DFT results

| Crystal | Space group | Case | Functional | Remark | Result | lab value |
|---|---|---|---|---|---|---|
| monoclinic LiH$_{3}$O$_{2}$ | No. 12 | - | LDA | doubtful: it includes the strain energy of another functional's geometry | E$_{f}$ -1.54 eV atom⁻¹ | formation enthalpy -188.77 kcal/mol (single crystal, 298 K) |
| monoclinic Ag$_{4}$AuSn | No. 5 | under uniaxial strain of -1.2% in the [001] direction | PET-MAD-S 1.6 (machine-learned potential) | - | frequency of the lowest Γ-point optical mode (negative values denote imaginary frequencies) 59.12 cm-1 | - |